First-principles data

compound & space group & functional & remark & result \\
\hline
ordered Cs$_{0.5}$Na$_{0.5}$H$_2$N & Pm & rMS-RPBEl & doubtful & hole mass (harmonic mean over directions) 1.365 m_e \\
SrZrO$_2$S & P4mm & GGA-PBEsol & - & hole mass (harmonic mean over directions) 0.997 m_e; shear modulus (Hill average) 40.06 GPa; Young's modulus (Hill average) 105.1 GPa; elastic constant C11 198.0 GPa; elastic constant C12 67.00 GPa \\
Ba$_2$Ag$_5$BiSe$_3$S$_3$ & Cm & GGA-PBEsol & - & hole mass (harmonic mean over directions) 0.911 m_e; shear modulus (Hill average) 19.93 GPa; Young's modulus (Hill average) 53.43 GPa; highest zone-centre vibration of the computed cell 298.6 cm⁻¹; energy of mixing from Ba2Ag5BiS6 and Ba2Ag5BiSe6 in the C2/m structure 7.542 meV/atom; Poisson's ratio (Hill average) 0.340 \\
NaTlIn$_2$Cl$_4$ & P2/m & r²SCAN & doubtful & hole mass (harmonic mean over directions) 0.391 m_e \\
InAlS$_3$ & C2/m & r²SCAN+D3(BJ) & - & hole mass (harmonic mean over directions) 2.065 m_e \\
Zn$_3$TeS$_2$ & I2$_1$2$_1$2$_1$ & r²SCAN & - & hole mass (harmonic mean over directions) 0.515 m_e \\
LiScSnPbO$_6$ & R3 & MGGAC & doubtful & hole mass (harmonic mean over directions) 2.576 m_e \\
Ga$_2$AlSbAs$_2$ & Cm & SOGGA11 & - & hole mass (harmonic mean over directions) 0.136 m_e \\
Zn$_2$Cd$_5$Te$_7$ & Imm2 & OFR2 & - & hole mass (harmonic mean over directions) 0.220 m_e \\
K2ScSbTe4 & P2/m & LDA & doubtful & hole mass (harmonic mean over directions) 0.543 m_e \\
InAl3P3Sb & P3m1 & TASK & - & hole mass (harmonic mean over directions) 0.307 m_e \\
ordered CaI$_{0.5}$Cl$_{1.5}$ & Cm & r²SCAN+rVV10 & doubtful & hole mass (harmonic mean over directions) 1.082 m_e \\